Computed values

1. Ge (Fd-3m), Co in an interstitial site at the coherent twin boundary with (111) twin plane, charge state +1: r²SCAN magnetic moment of Co (on the lowest site in the fault) 1.57 μB, magnetic moment of Co (far from the fault) 1.76 μB